First-principles data

[HSE06] monoclinic HfO2 in P21/c, Ba on Hf's site next to Ca on Hf's site: spin magnetic moment in the -4 charge state = 0 μB